We ran r²SCAN+D3(BJ) on the (10-10) surface of wurtzite AlP [P63mc] (6.7 Å film) (remark: doubtful: it includes the strain energy of another functional's geometry) and found that its surface energy is 1.0 J/m2.
We ran PBE+D3(BJ) on a 2D sheet of 2H ε-GaSe (3 layers) and found that its cleavage energy is 0.3 J/m2.
We ran PBEsol on a sheet of HfSnSeS3 and found that its ionization potential is 6.4 eV.
When the (100) surface plane of monoclinic InNaSeTe [C2/m] (8.0 Å film) is calculated with HSE06@PBE, the ionization potential is 6.3 eV.
When rhombohedral Bi is calculated with PBE (remark: doubtful), the density of states within about 0.2 eV of the Fermi level is 0.081 states/eV per atom.
When monoclinic GeN2OSi [P2_1] is calculated with SevenNet-l3i5 (machine-learned potential), the formation energy is -1.1 eV/atom.
When the (110) surface plane of cubic LaMg3 [Fm-3m] (5.3 Å film) is calculated with PBEsol, the density of states within about 0.2 eV of the Fermi level is 0.848 states/eV per atom.
When the (100) surface plane of orthorhombic Li2Mg [Cmcm] (12.2 Å film) is calculated with PBEsol (remark: doubtful: it includes the strain energy of another functional's geometry), the surface energy is 0.6 J/m2.